Relaxed structures from a DFT study of Si on C's site at the 30° Shockley partial in C (Fd-3m)

They can include metastable forms and reference structures, such as a clean host or a free molecule. Learned potentials proposed many of the starting structures, and made any amorphous part.

The defect in the dipole's cell (C575Si, charge -2), relaxed in r2SCAN:
576
Lattice="13.4648 -12.3769 0.6472 12.7765 12.3769 -0.4994 0 0 10.0687" pbc="T T T"
C 7.861 4.35 -0.157
C 7.861 5.909 -0.171
C 10.813 3.852 -0.056
C 16.62 4.383 -0.076
C 12.258 5.909 -0.052
C 16.61 5.913 -0.087
C 9.333 6.43 -0.106
C 18.055 6.43 -0.129
C 9.347 7.984 -0.086
C 9.402 1.781 -0.024
C 13.773 1.802 0.01
C 10.847 2.309 -0.018
C 15.209 2.322 -0.013
C 15.179 3.861 -0.045
C 12.267 4.368 -0.044
C 13.713 6.422 -0.048
C 13.723 7.961 -0.032
C 10.827 8.488 -0.034
C 15.173 8.471 -0.042
C 10.881 10.033 0.024
C 15.199 10.01 -0.005
C 12.346 10.546 0.044
C 8.116 -0.294 0.133
C 12.394 -0.261 0.083
C 9.507 0.236 0.075
C 8.141 -1.856 0.205
C 16.805 -1.783 0.179
C 18.379 -4.359 0.307
C 6.736 -3.944 0.311
C 6.736 -2.457 0.302
C 5.281 -4.431 0.373
C 19.856 -3.83 0.378
C 19.847 -2.245 0.383
C 3.855 -1.86 0.469
C 21.4 -1.76 0.607
C 3.889 -0.282 0.56
C 2.51 0.251 0.625
C 2.632 1.816 0.743
C 25.892 -0.261 0.774
C 21.543 -0.21 0.831
C 24.475 0.267 0.811
C 4.131 2.317 0.804
C 4.162 3.864 0.864
C 21.671 2.384 0.984
C 21.681 3.906 1.005
C 5.644 4.359 0.977
C 7.123 6.446 1.045
C 20.245 0.425 1.075
C 20.242 1.889 1.072
C 8.609 3.84 1.14
C 18.785 4.415 1.115
C 18.78 5.932 1.11
C 6.028 -0.438 1.201
C 7.184 1.743 1.155
C 8.639 2.293 1.187
C 17.371 2.348 1.208
C 13.002 3.855 1.224
C 17.347 3.882 1.175
C 10.071 4.365 1.18
C 14.448 4.372 1.214
C 10.065 5.913 1.17
C 14.438 5.909 1.205
C 11.53 6.425 1.202
C 15.885 6.423 1.185
C 11.543 7.968 1.222
C 15.891 7.955 1.195
C 13.007 8.48 1.238
C 14.566 -0.253 1.335
C 18.942 -0.196 1.3
C 11.654 0.251 1.332
C 15.994 0.27 1.308
C 11.591 1.795 1.265
C 15.943 1.815 1.251
C 13.033 2.314 1.257
C 13.048 10.023 1.283
C 14.502 10.537 1.283
C 11.754 -10.542 1.389
C 13.209 -10.028 1.389
C 13.24 -8.485 1.43
C 14.702 -7.974 1.446
C 13.229 -3.86 1.44
C 13.191 -2.318 1.408
C 10.284 -1.817 1.416
C 14.628 -1.799 1.4
C 10.225 -0.273 1.359
C 7.347 0.201 1.351
C 10.349 -7.962 1.47
C 10.352 -6.43 1.48
C 14.712 -6.43 1.464
C 11.798 -5.915 1.46
C 16.175 -5.917 1.495
C 11.785 -4.377 1.45
C 16.165 -4.368 1.484
C 8.885 -3.885 1.495
C 17.629 -3.843 1.524
C 8.86 -2.347 1.463
C 17.595 -2.292 1.479
C 6.011 -1.91 1.55
C 19.07 -1.741 1.529
C 19.118 -6.451 1.619
C 7.455 -5.938 1.56
C 7.45 -4.419 1.556
C 20.596 -4.361 1.686
C 4.559 -3.916 1.657
C 4.575 -2.393 1.672
C 22.081 -3.862 1.803
C 4.741 0.213 1.794
C 22.113 -2.309 1.867
C 23.62 -1.814 1.932
C 1.793 -0.27 1.866
C 0.379 0.259 1.903
C 23.732 -0.25 2.053
C 22.324 0.281 2.108
C 4.867 1.765 2.059
C 22.374 1.846 2.198
C 6.386 2.247 2.303
C 6.386 3.823 2.285
C 20.958 4.414 2.29
C 7.858 5.919 2.34
C 19.518 2.407 2.36
C 19.506 3.915 2.35
C 7.86 4.353 2.356
C 16.619 4.387 2.44
C 16.61 5.917 2.431
C 9.33 6.433 2.409
C 18.056 6.436 2.388
C 9.342 7.987 2.429
C 18.158 0.292 2.529
C 9.394 1.779 2.495
C 13.773 1.802 2.527
C 18.106 1.843 2.458
C 10.844 2.307 2.501
C 15.208 2.323 2.504
C 10.812 3.85 2.461
C 15.179 3.863 2.472
C 12.267 4.367 2.473
C 12.258 5.909 2.465
C 13.714 6.422 2.469
C 13.725 7.963 2.484
C 10.82 8.49 2.48
C 15.179 8.474 2.474
C 10.861 10.034 2.532
C 15.213 10.015 2.509
C 13.919 -10.55 2.632
C 12.397 -0.261 2.599
C 16.74 -0.236 2.578
C 9.467 0.238 2.606
C 13.826 0.258 2.578
C 12.335 10.547 2.556
C 11.042 -10.02 2.674
C 15.389 -10.035 2.656
C 11.066 -8.481 2.709
C 15.425 -8.492 2.706
C 12.518 -7.969 2.699
C 12.526 -6.429 2.714
C 13.98 -5.915 2.717
C 9.615 -4.391 2.741
C 13.967 -4.373 2.708
C 11.053 -3.867 2.709
C 15.42 -3.856 2.719
C 11.02 -2.327 2.676
C 15.381 -2.312 2.678
C 8.119 -1.837 2.727
C 12.452 -1.806 2.653
C 16.829 -1.783 2.683
C 8.025 -0.303 2.661
C 16.899 -7.988 2.754
C 8.182 -6.444 2.794
C 16.91 -6.435 2.773
C 9.625 -5.923 2.751
C 18.382 -5.923 2.839
C 18.379 -4.358 2.822
C 6.717 -3.9 2.833
C 6.702 -2.356 2.824
C 5.277 -4.419 2.892
C 19.855 -3.826 2.891
C 19.852 -2.249 2.867
C 3.891 -1.859 2.983
C 21.388 -1.766 3.118
C 3.994 -0.302 3.066
C 2.558 0.246 3.124
C 25.882 -0.261 3.289
C 21.537 -0.215 3.343
C 24.465 0.265 3.326
C 2.643 1.811 3.254
C 4.136 2.309 3.317
C 4.165 3.861 3.377
C 21.67 2.381 3.5
C 21.681 3.905 3.522
C 5.645 4.357 3.492
C 20.243 0.425 3.573
C 20.242 1.888 3.586
C 18.785 4.415 3.63
C 18.78 5.932 3.625
C 7.122 6.445 3.56
C 7.161 1.736 3.681
C 8.632 2.286 3.705
C 17.371 2.348 3.718
C 8.605 3.835 3.655
C 13.002 3.855 3.741
C 17.347 3.881 3.688
C 10.07 4.363 3.696
C 14.448 4.371 3.731
C 10.064 5.912 3.685
C 14.438 5.908 3.722
C 11.529 6.424 3.717
C 15.884 6.422 3.703
C 11.543 7.969 3.736
C 15.889 7.952 3.714
C 14.565 -0.253 3.848
C 18.94 -0.196 3.8
C 11.657 0.251 3.841
C 15.993 0.27 3.82
C 11.593 1.795 3.781
C 15.943 1.815 3.764
C 13.034 2.314 3.773
C 13.007 8.48 3.752
C 13.047 10.024 3.793
C 14.503 10.537 3.793
C 11.75 -10.543 3.905
C 13.207 -10.027 3.906
C 13.239 -8.485 3.947
C 13.191 -2.318 3.921
C 10.286 -1.817 3.928
C 14.628 -1.799 3.911
C 10.232 -0.272 3.867
C 7.271 0.2 3.935
C 10.348 -7.963 3.987
C 14.701 -7.974 3.964
C 10.352 -6.431 3.997
C 14.711 -6.43 3.981
C 11.798 -5.915 3.977
C 16.175 -5.917 4.012
C 11.785 -4.378 3.967
C 16.164 -4.368 3.999
C 8.886 -3.885 4.006
C 13.229 -3.86 3.956
C 17.627 -3.843 4.036
C 8.861 -2.347 3.975
C 17.592 -2.291 3.983
C 19.065 -1.74 4.002
C 19.118 -6.452 4.134
C 7.455 -5.939 4.067
C 7.45 -4.42 4.062
C 20.593 -4.361 4.202
C 4.555 -3.92 4.18
C 4.566 -2.401 4.209
C 5.985 -1.907 4.161
C 22.079 -3.862 4.322
C 22.11 -2.311 4.382
C 23.617 -1.814 4.446
C 1.801 -0.271 4.371
C 4.662 0.219 4.378
C 0.382 0.259 4.408
C 5.972 -0.435 4.524
C 23.728 -0.251 4.569
C 22.321 0.279 4.624
C 4.845 1.774 4.588
C 22.372 1.844 4.714
C 6.379 2.257 4.823
C 6.382 3.824 4.803
C 20.956 4.416 4.807
C 19.518 2.406 4.876
C 19.506 3.914 4.867
C 7.861 4.349 4.87
C 7.862 5.905 4.851
C 16.61 5.913 4.948
C 9.332 6.429 4.924
C 18.055 6.43 4.905
C 9.347 7.985 4.945
C 18.146 0.313 5.028
C 9.402 1.781 5.01
C 13.773 1.802 5.044
C 18.101 1.849 4.965
C 10.847 2.309 5.016
C 15.209 2.322 5.02
C 10.813 3.852 4.977
C 15.179 3.861 4.989
C 12.267 4.368 4.99
C 16.62 4.383 4.957
C 12.258 5.909 4.981
C 13.712 6.422 4.986
C 13.723 7.961 5.001
C 10.826 8.489 4.994
C 15.173 8.471 4.991
C 10.877 10.034 5.041
C 15.198 10.01 5.028
C 13.92 -10.551 5.145
C 12.394 -0.261 5.116
C 16.732 -0.232 5.087
C 9.507 0.236 5.109
C 13.825 0.258 5.096
C 12.344 10.546 5.067
C 11.041 -10.021 5.19
C 15.39 -10.037 5.17
C 11.066 -8.481 5.226
C 15.425 -8.494 5.22
C 12.518 -7.969 5.216
C 12.525 -6.429 5.231
C 13.979 -5.916 5.234
C 13.967 -4.374 5.224
C 11.052 -3.867 5.226
C 15.418 -3.856 5.234
C 11.019 -2.326 5.194
C 15.372 -2.31 5.186
C 8.141 -1.856 5.24
C 12.453 -1.805 5.169
C 16.806 -1.783 5.186
C 8.116 -0.294 5.167
C 16.899 -7.991 5.27
C 8.18 -6.439 5.31
C 16.91 -6.437 5.288
C 9.625 -5.921 5.268
C 9.613 -4.389 5.259
C 18.375 -4.361 5.336
C 6.736 -3.944 5.346
C 6.736 -2.457 5.337
C 19.828 -2.24 5.342
C 18.38 -5.926 5.354
C 5.281 -4.431 5.408
C 19.847 -3.831 5.403
C 3.855 -1.86 5.503
C 21.39 -1.761 5.636
C 3.889 -0.282 5.594
C 2.51 0.25 5.658
C 25.889 -0.262 5.803
C 24.471 0.267 5.84
C 2.631 1.815 5.777
C 4.13 2.316 5.838
C 21.531 -0.214 5.862
C 4.16 3.861 5.897
C 21.669 2.382 6.015
C 21.68 3.905 6.038
C 5.643 4.355 6.009
C 20.234 0.42 6.09
C 20.24 1.884 6.104
C 18.786 4.412 6.149
C 18.78 5.93 6.145
C 7.132 6.423 6.064
C 6.028 -0.438 6.236
C 7.183 1.744 6.189
C 8.639 2.293 6.221
C 17.372 2.343 6.237
C 8.609 3.839 6.172
C 17.348 3.878 6.207
C 10.072 4.364 6.213
C 14.448 4.371 6.248
C 10.065 5.912 6.203
C 14.438 5.908 6.239
C 11.53 6.425 6.235
C 15.886 6.423 6.219
C 15.891 7.954 6.229
C 18.906 -0.168 6.277
C 15.994 0.27 6.338
C 11.592 1.795 6.3
C 15.944 1.814 6.283
C 13.034 2.314 6.291
C 13.002 3.855 6.258
C 11.544 7.969 6.254
C 13.007 8.48 6.27
C 13.046 10.023 6.313
C 14.5 10.537 6.315
C 11.752 -10.543 6.421
C 13.208 -10.029 6.422
C 13.194 -2.318 6.44
C 14.632 -1.798 6.429
C 18.964 -1.675 6.407
C 10.225 -0.273 6.393
C 14.567 -0.253 6.366
C 7.347 0.201 6.385
C 11.654 0.251 6.366
C 13.239 -8.486 6.464
C 10.348 -7.963 6.503
C 14.701 -7.975 6.48
C 10.352 -6.431 6.514
C 14.711 -6.431 6.498
C 11.798 -5.915 6.494
C 16.174 -5.92 6.528
C 11.786 -4.377 6.484
C 16.165 -4.369 6.516
C 8.885 -3.885 6.529
C 13.231 -3.86 6.474
C 8.86 -2.347 6.498
C 17.559 -2.279 6.473
C 10.285 -1.817 6.451
C 19.117 -6.459 6.65
C 7.455 -5.939 6.594
C 7.45 -4.42 6.59
C 17.626 -3.844 6.55
C 6.011 -1.91 6.584
C 20.605 -4.407 6.711
C 4.559 -3.916 6.691
C 4.575 -2.393 6.706
C 22.092 -3.87 6.841
C 4.741 0.212 6.829
C 22.164 -2.306 6.9
C 23.644 -1.815 6.95
C 1.792 -0.271 6.899
C 0.378 0.258 6.936
C 23.736 -0.248 7.083
C 22.331 0.295 7.142
C 4.866 1.764 7.093
C 22.376 1.851 7.228
C 6.386 2.246 7.337
C 6.386 3.822 7.32
C 20.957 4.412 7.324
C 19.519 2.4 7.396
C 19.507 3.91 7.386
C 7.861 4.351 7.391
C 7.862 5.91 7.376
C 9.333 6.429 7.444
C 18.056 6.435 7.422
C 9.393 1.78 7.53
C 18.105 1.84 7.493
C 10.844 2.307 7.535
C 15.21 2.322 7.538
C 10.812 3.851 7.495
C 15.18 3.861 7.506
C 12.267 4.367 7.507
C 16.621 4.383 7.475
C 12.258 5.909 7.499
C 16.611 5.915 7.465
C 13.713 6.422 7.503
C 9.35 7.983 7.466
C 13.725 7.963 7.518
C 10.826 8.488 7.515
C 15.178 8.474 7.508
C 15.211 10.015 7.544
C 12.399 -0.261 7.633
C 16.736 -0.234 7.613
C 9.467 0.238 7.64
C 13.829 0.258 7.613
C 18.15 0.295 7.561
C 13.774 1.802 7.561
C 10.873 10.033 7.568
C 12.34 10.546 7.59
C 13.917 -10.551 7.666
C 11.044 -10.018 7.707
C 15.387 -10.037 7.69
C 11.067 -8.48 7.743
C 15.423 -8.495 7.74
C 12.519 -7.968 7.733
C 12.526 -6.428 7.748
C 13.969 -4.373 7.742
C 11.054 -3.867 7.743
C 11.022 -2.327 7.711
C 15.382 -2.31 7.713
C 12.455 -1.806 7.687
C 16.823 -1.777 7.715
C 8.025 -0.302 7.695
C 16.895 -7.994 7.788
C 8.182 -6.445 7.828
C 16.905 -6.446 7.806
C 9.626 -5.923 7.785
C 13.98 -5.915 7.751
C 9.616 -4.391 7.776
C 15.422 -3.855 7.754
C 8.119 -1.837 7.761
C 18.368 -5.941 7.872
C 5.277 -4.419 7.926
C 18.372 -4.39 7.858
C 19.863 -3.97 7.929
C 6.717 -3.901 7.867
C 6.702 -2.356 7.858
Si 19.896 -2.182 7.852
C 3.89 -1.859 8.018
C 3.994 -0.302 8.1
C 21.57 -1.714 8.207
C 2.557 0.245 8.159
C 25.884 -0.261 8.323
C 2.643 1.81 8.288
C 21.588 -0.185 8.402
C 24.47 0.266 8.361
C 4.136 2.308 8.351
C 4.164 3.858 8.412
C 21.672 2.382 8.536
C 5.645 4.354 8.528
C 20.252 0.414 8.64
C 20.242 1.882 8.625
C 21.681 3.905 8.557
C 7.131 6.429 8.609
C 7.161 1.736 8.716
C 8.632 2.287 8.741
C 8.605 3.837 8.692
C 17.348 3.879 8.724
C 10.07 4.363 8.731
C 18.785 4.413 8.665
C 10.065 5.911 8.722
C 18.78 5.931 8.659
C 15.885 6.422 8.737
C 15.889 7.952 8.748
C 11.593 1.795 8.815
C 15.944 1.814 8.802
C 13.035 2.314 8.808
C 17.372 2.344 8.758
C 13.002 3.855 8.775
C 14.448 4.371 8.765
C 14.438 5.908 8.757
C 11.53 6.424 8.753
C 11.545 7.969 8.773
C 13.008 8.48 8.788
C 13.047 10.023 8.831
C 14.503 10.537 8.829
C 11.752 -10.542 8.94
C 13.207 -10.027 8.94
C 10.232 -0.272 8.901
C 14.567 -0.253 8.886
C 18.925 -0.179 8.873
C 11.658 0.251 8.875
C 15.995 0.27 8.86
C 13.239 -8.485 8.982
C 10.349 -7.963 9.021
C 14.7 -7.974 8.998
C 10.352 -6.431 9.031
C 14.711 -6.43 9.016
C 11.799 -5.915 9.011
C 16.174 -5.919 9.047
C 11.786 -4.377 9.002
C 16.165 -4.369 9.037
C 8.886 -3.885 9.04
C 13.231 -3.86 8.991
C 8.862 -2.348 9.009
C 13.194 -2.318 8.957
C 10.287 -1.817 8.962
C 14.632 -1.798 8.95
C 7.271 0.2 8.97
C 7.455 -5.94 9.102
C 7.45 -4.42 9.096
C 17.628 -3.847 9.078
C 17.569 -2.286 9.052
C 19.118 -6.458 9.172
C 20.603 -4.393 9.247
C 4.554 -3.92 9.214
C 4.565 -2.401 9.243
C 5.985 -1.907 9.195
C 18.971 -1.696 9.194
C 22.093 -3.866 9.359
C 22.17 -2.305 9.445
C 1.801 -0.271 9.406
C 4.662 0.219 9.412
C 0.383 0.258 9.444
C 23.647 -1.817 9.505
C 5.972 -0.435 9.559
C 23.742 -0.247 9.613
C 4.845 1.774 9.622
C 22.341 0.298 9.668
C 22.379 1.853 9.754
C 6.383 3.825 9.84
C 20.957 4.416 9.842
C 6.379 2.258 9.858
C 19.518 2.406 9.914
C 19.506 3.915 9.903
C 18.101 1.85 10.018
C 16.735 -0.233 10.135
C 13.826 0.258 10.131
C 18.148 0.314 10.094
C 13.92 -10.55 10.18
C 11.045 -10.017 10.227
C 15.391 -10.037 10.205
C 11.019 -2.326 10.228
C 15.372 -2.31 10.239
C 12.453 -1.805 10.205
C 11.068 -8.479 10.261
C 15.425 -8.493 10.255
C 12.519 -7.968 10.251
C 16.899 -7.99 10.305
C 8.18 -6.439 10.345
C 12.526 -6.428 10.265
C 16.91 -6.437 10.324
C 9.625 -5.921 10.303
C 13.98 -5.915 10.269
C 9.614 -4.389 10.293
C 13.967 -4.373 10.26
C 11.052 -3.866 10.26
C 15.419 -3.856 10.273
C 18.382 -5.925 10.391
